| Formula | Symmetry | System | Functional | Result |
|---|---|---|---|---|
| Sc2FeGa4Ge2 | I4/mmm | - | HISS | density of states within about 0.2 eV of the Fermi level 0.287 states/eV per atom |
| Ti4RuCo4Ni | P4/mmm | (001) biaxial strain, ε = +0.75% | DFT (r2SCAN) | density of states within about 0.2 eV of the Fermi level 0.878 states/eV per atom; energy relative to the unstrained cell 1.452 meV/atom; mean in-plane stress, positive in tension 3.048 GPa |
| Ta2W2Ru | I4/mmm | - | optB88-vdW | density of states within about 0.2 eV of the Fermi level 0.786 states/eV per atom |
| ScZr4TiGe4 | P4/m | - | hybrid DFT (HSE06) | density of states within about 0.2 eV of the Fermi level 0.609 states/eV per atom; shear modulus (Hill average) 81.89 GPa; Young's modulus (Hill average) 203.3 GPa; elastic constant C11 225.1 GPa; elastic constant C12 90.99 GPa; elastic constant C13 81.19 GPa |
| BaPd2Ga | R-3m | (0001) biaxial strain, ε∥ = -1.5%, ε⊥ = 0 | TASK | density of states within about 0.2 eV of the Fermi level 0.417 states/eV per atom; mean Fermi velocity 5.856 10⁵ m/s |
| PtP | R-3m | - | r2SCAN+rVV10 | density of states within about 0.2 eV of the Fermi level 0.493 states/eV per atom; mean Fermi velocity 6.535 10⁵ m/s |
| NbAl8 | I4/mmm | - | DFT (LDA) | density of states within about 0.2 eV of the Fermi level 0.589 states/eV per atom |
| Au4Ni | I4/mmm | - | DFT (PBEsol) | density of states within about 0.2 eV of the Fermi level 0.504 states/eV per atom |